## Sr3Y3ScTe8 (space group R-3m)
r2SCAN+rVV10 results
ħω_p (intraband, unscreened): 2.76 eV
minimum unscreened plasma energy over polarizations: 2.46 eV
energy of the lowest plasmon mode: 1.15 eV
optical transparency window width ΔE above the plasmon: 1.19 eV
solar absorptivity of the opaque material: 73 %
daylight transmittance of a 10 nm film: 78 %

## Sc2SiSe (space group No. 166)
r2SCAN meta-GGA results
ħω_p (intraband, unscreened): 2.65 eV
minimum unscreened plasma energy over polarizations: 2.34 eV
energy of the lowest plasmon mode: 17.34 eV
solar absorptivity of the opaque material: 55 %
daylight transmittance of a 10 nm film: 37 %
hyperbolic window width: 0.00 eV

## Pt4Mg4Y3 (space group No. 71)
r2SCAN meta-GGA results
ħω_p (intraband, unscreened): 3.65 eV
minimum unscreened plasma energy over polarizations: 3.42 eV
energy of the lowest plasmon mode: 10.89 eV
plasmonic quality factor −ε_1/ε_2 at 633 nm: 0.63
solar absorptivity of the opaque material: 35 %
daylight transmittance of a 10 nm film: 30 %

## Al16Co3Sc4 (space group No. 123)
r2SCAN meta-GGA results
ħω_p (intraband, unscreened): 2.64 eV
minimum unscreened plasma energy over polarizations: 1.61 eV
energy of the lowest plasmon mode: 16.02 eV
solar absorptivity of the opaque material: 44 %
daylight transmittance of a 10 nm film: 19 %
hyperbolic window width: 0.00 eV

## HfRh3 (space group Pm-3m)
r2SCAN meta-GGA results
ħω_p (intraband, unscreened): 6.14 eV
energy of the lowest plasmon mode: 10.38 eV
plasmonic quality factor −ε_1/ε_2 at 633 nm: 0.70
solar absorptivity of the opaque material: 37 %
daylight transmittance of a 10 nm film: 34 %
average imaginary part of the interband relative permittivity (800–2500 nm): 42

## Cu2PdLa2 (space group No. 12)
r2SCAN meta-GGA results
ħω_p (intraband, unscreened): 2.88 eV
minimum unscreened plasma energy over polarizations: 2.47 eV
energy of the lowest plasmon mode: 10.68 eV
plasmonic quality factor −ε_1/ε_2 at 633 nm: 0.56
solar absorptivity of the opaque material: 40 %
daylight transmittance of a 10 nm film: 39 %

## SnPtNi2 (space group No. 123)
r2SCAN meta-GGA results
ħω_p (intraband, unscreened): 2.41 eV
minimum unscreened plasma energy over polarizations: 2.25 eV
energy of the lowest plasmon mode: 15.68 eV
plasmonic quality factor −ε_1/ε_2 at 633 nm: 0.42
solar absorptivity of the opaque material: 36 %
daylight transmittance of a 10 nm film: 20 %

## AlIrCrTi (space group No. 216)
r2SCAN meta-GGA results
ħω_p (intraband, unscreened): 1.36 eV
energy of the lowest plasmon mode: 19.39 eV
solar absorptivity of the opaque material: 50 %
daylight transmittance of a 10 nm film: 19 %
average imaginary part of the interband relative permittivity (800–2500 nm): 13

## Ir3CaSi7 (space group No. 167)
r2SCAN meta-GGA results
ħω_p (intraband, unscreened): 2.52 eV
minimum unscreened plasma energy over polarizations: 2.07 eV
energy of the lowest plasmon mode: 20.48 eV
solar absorptivity of the opaque material: 57 %
daylight transmittance of a 10 nm film: 29 %
hyperbolic window width: 0.00 eV

## Ag2GdSi2 (space group No. 139)
r2SCAN meta-GGA results
ħω_p (intraband, unscreened): 4.15 eV
minimum unscreened plasma energy over polarizations: 3.81 eV
energy of the lowest plasmon mode: 14.76 eV
solar absorptivity of the opaque material: 47 %
daylight transmittance of a 10 nm film: 28 %
hyperbolic window width: 0.00 eV

## Bi2In8Ag (space group No. 12)
r2SCAN meta-GGA results
ħω_p (intraband, unscreened): 5.51 eV
minimum unscreened plasma energy over polarizations: 5.05 eV
energy of the lowest plasmon mode: 11.10 eV
plasmonic quality factor −ε_1/ε_2 at 633 nm: 1.1
solar absorptivity of the opaque material: 19 %
daylight transmittance of a 10 nm film: 14 %

## ordered ScHf0.75Zr0.25N2 (space group No. 166)
r2SCAN meta-GGA results
ħω_p (intraband, unscreened): 6.52 eV
minimum unscreened plasma energy over polarizations: 6.43 eV
energy of the lowest plasmon mode: 2.48 eV
optical transparency window width ΔE above the plasmon: 0.46 eV
plasmonic quality factor −ε_1/ε_2 at 633 nm: 6.0
solar absorptivity of the opaque material: 26 %

## In2Ag2Mg (space group No. 59)
r2SCAN meta-GGA results
ħω_p (intraband, unscreened): 6.82 eV
minimum unscreened plasma energy over polarizations: 5.63 eV
energy of the lowest plasmon mode: 10.00 eV
plasmonic quality factor −ε_1/ε_2 at 633 nm: 0.34
solar absorptivity of the opaque material: 28 %
daylight transmittance of a 10 nm film: 16 %

## Au4Y3Ge2Si2 (space group No. 71)
r2SCAN meta-GGA results
ħω_p (intraband, unscreened): 2.89 eV
minimum unscreened plasma energy over polarizations: 2.13 eV
energy of the lowest plasmon mode: 14.80 eV
solar absorptivity of the opaque material: 49 %
daylight transmittance of a 10 nm film: 22 %
hyperbolic window width: 0.00 eV

## In2Au2Ag7 (space group No. 12)
r2SCAN meta-GGA results
ħω_p (intraband, unscreened): 6.60 eV
minimum unscreened plasma energy over polarizations: 6.40 eV
plasmonic quality factor −ε_1/ε_2 at 633 nm: 2.4
solar absorptivity of the opaque material: 18 %
daylight transmittance of a 10 nm film: 37 %
hyperbolic window width: 0.00 eV

## PtMn3 (space group No. 194)
r2SCAN meta-GGA results
ħω_p (intraband, unscreened): 3.63 eV
energy of the lowest plasmon mode: 11.17 eV
solar absorptivity of the opaque material: 44 %
daylight transmittance of a 10 nm film: 20 %
average imaginary part of the interband relative permittivity (800–2500 nm): 30